First-principles data

Calculations on a free-standing (101) film of 5 cation layers cut from tetragonal (P42/nmc) HfO2 (indexed on a 3.6 × 3.6 × 5.2 Å cell, with 1 × (O added as a peroxide) on each face per 45 Å² cell) with r2SCAN+rVV10 (remark: not checked against measurements) yield a mean bond length in cation layer 1 (counted from the surface, mean of both faces) of 2.134 Å, a mean bond length in cation layer 2 (counted from the surface, mean of both faces) of 2.152 Å and a mean bond length in cation layer 3 (counted from the surface, mean of both faces) of 2.153 Å.
Calculations on IrO2 in P42/mnm with r2SCAN meta-GGA yield a lattice constant a of 4.488 Å and a lattice constant c of 3.161 Å. As measured, it has a = 4.498, c = 3.154 Å (tetragonal).